DFT results

Within r2SCAN+rVV10, a (110) slab of InRu2Ta [P4/mmm, no. 123] (9.0-Å-thick slab) is found to have an electron work function of 4.72 eV.
The (100) surface of CaMnIrGe2 [I-4m2] (4.0 Å film) was studied in LDA, where its electron work function equals 3.56 eV.
Pd substituting for In in delafossite CuInO2 [R-3m] (1 in 7) was studied in HSE06 (remark: doubtful: it includes the strain energy of another functional's geometry), where its ΔE_sub equals 3.78 eV.
Within r2SCAN, a Ca_Rb center in RbTe [Pbam, no. 55] (1 in every 16 substituted) is found to have an a of 5.966 Å, a lattice constant b of 11.15 Å, a c of 4.818 Å, a doped-site bond distance d_avg, averaged over the 11 nearest neighbours of 3.761 Å and a change in average atomic volume of -0.705 %.
A (001) slab of Sc3GeTe2 [Fddd, no. 70] (12.0-Å-thick slab) was studied in SevenNet-l3i5 (machine-learned potential), where its surface energy equals 1.08 J m-2.
A (001) slab of thallium manganese chloride [Pnma, no. 62] (7.2-Å-thick slab) was studied in r2SCAN, where its ionisation energy equals 5.93 eV.
SnMg3STeSe2 [Cm, no. 8] was studied in optB86b-vdW, where its optical transition energy (median) equals 3.795 eV.
The (110) surface of MgY2 [P4/mmm] (10.3 Å film) was studied in PET-MAD-S 1.6 (machine-learned potential), where its surface energy equals 0.98 J m-2.
A V_Ag× center in Sn2Cu2Au3Ag [Pm, no. 6] (32-atom simulation cell) was studied in r2SCAN, where its electronic density of states near the Fermi level (within about 0.4 eV) equals 0.329 states/eV per atom.
Within PET-MAD-S 1.6 (machine-learned potential), Na6AsBi [P-6m2, no. 187] is found to have a Voigt–Reuss–Hill shear modulus of 10.03 GPa, a Young's modulus E in the Hill approximation of 25.83 GPa, a c11 of 38.53 GPa, a c12 of 18.95 GPa, a c13 of 4.78 GPa and a c33 of 48.61 GPa.
V3NbN5 [Cm, no. 8] was studied in PET-MAD-S 1.6 (machine-learned potential), where its Voigt–Reuss–Hill shear modulus equals 115.7 GPa, its Young's modulus E in the Hill approximation equals 279.5 GPa, its highest Γ-point phonon frequency of the simulation cell equals 724.8 1/cm, its formation energy referenced to the I4/m phases of Nb4N5 and V4N5 equals 21.22 meV/atom, its ν_VRH equals 0.208 and its v_L (polycrystal) equals 7.301 km/s.
C substituting for As in Sr2CaNAs [Imma] (1 in 6) was studied in r2SCAN+D3(BJ), where its ΔE_sub equals 5.99 eV.
A Sc_Ga× center (site 2 of 2) in Al2Ga3Sc3N8 [P-4, no. 81] (relative to the pure elements, supercell of 32 atoms) was studied in SevenNet-0 (machine-learned potential), where its defect formation energy equals -2.10 eV.
Within r2SCAN+D3(BJ), a V_O× center (site 2 of 2) in Ta2BaNaO6 [Cmmm, no. 65] (relative to the pure elements, supercell of 30 atoms) (remark: doubtful: it includes the strain energy of another functional's geometry) is found to have a defect formation energy of 7.13 eV.
Within r2SCAN, a W_V center in PdVNb6 [I4/mmm, no. 139] (1 in every 4 substituted) is found to have an electronic density of states near the Fermi level (within about 0.4 eV) of 0.950 states/eV per atom.
Within r2SCAN0, Sb substituting for Te in KTlTe2 [I4/mcm] (1 in 16) (remark: doubtful) is found to have a computed widest band gap in the vicinity of the Fermi level of 1.557 eV and a computed gap between the highest occupied and lowest unoccupied levels of 1.557 eV.
A (110) slab of IrRuMgGe [F-43m, no. 216] (4.3-Å-thick slab) was studied in WC, where its electron work function equals 4.26 eV.
The (010) surface of Sc2InN3 [C2/c] (9.6 Å film) was studied in HSE06, where its E_vac − E_CBM equals 3.26 eV.
A (001) slab of CdPb4S5 [I4/m, no. 87] (11.7-Å-thick slab) was studied in r2SCAN, where its computed energy gap equals 1.87 eV.
Within MVS, a V_Al× center in AlMoWTi [F-43m, no. 216] (32-atom simulation cell) is found to have an electronic density of states near the Fermi level (within about 0.4 eV) of 0.627 states/eV per atom.
Within r2SCAN, a Hf_Sb× center in half-Heusler RuHfSb (24-atom simulation cell) is found to have a mean outward NN displacement Δr around the defect of -0.064 Å and a maximum host-atom displacement Δr_max of 0.064 Å.
A (010) slab of SnPb5S6 [C2/m, no. 12] (12.5-Å-thick slab) was studied in vdW-DF3-opt1, where its computed direct band gap equals 0.955 eV.
Within r2SCAN, Ti3SiO8 [Pm, no. 6] is found to have an a of 5.686 Å, a lattice constant b of 3.662 Å and a c of 8.704 Å.
Within PBEsol, a C_N center (next to 1 In and 3 Zn) in In2Zn3Ge3N8 [Cmm2, no. 35] (1 in every 16 substituted) is found to have an electronic density of states near the Fermi level (within about 0.4 eV) of 0.106 states/eV per atom.
Within HSE06, As substituting for Si (site 1 of 3) in Ru6ZnSi5 [C2/m] (1 in 10) is found to have a ΔE_sub of 1.45 eV.
Within LDA, a Ca_I× center (site 1 of 2) in HgCa2I4 [R-3m, no. 166] (28-atom simulation cell) (remark: doubtful) is found to have a total spin magnetic moment of the cell of 0.281 Bohr magnetons and a largest local spin magnetic moment μ_spin of 0.102 Bohr magnetons.
Within r2SCAN+rVV10, a neutral Sc vacancy (site 2 of 3) in Sc5AlN6 [Cmmm] (24-atom cell, from the pure elements) (remark: doubtful: it includes the strain energy of another functional's geometry) is found to have a defect formation energy of 10.10 eV.
Within LDA, an ultrathin sheet of Sn2VSe6 [R-3, no. 148] (1 layer thick) (remark: not the ground state; doubtful) is found to have an electron work function of 6.03 eV.
The (110) surface of LaScAl2 [P4/mmm] (5.0 Å film) was studied in r2SCAN, where its electronic density of states near the Fermi level (within about 0.2 eV) equals 0.768 states/eV per atom.
A V_Al× center (next to 1 N) in Al5NP4 [I-4, no. 82] (relative to the pure elements, supercell of 30 atoms) was studied in MACE-MPA-0+D3(BJ) (machine-learned potential), where its defect formation energy equals 3.93 eV.
A (110) slab of Bi3SbS6 [Cmc2_1, no. 36] (8.5-Å-thick slab) was studied in N12, where its E_vac − E_CBM equals 3.45 eV.
Within LDA, Al substituting for Ge in Sr3GeO5 [P-43m] (1 in 4) is found to have a computed widest band gap in the vicinity of the Fermi level of 2.730 eV and a computed gap between the highest occupied and lowest unoccupied levels of 0.000 eV.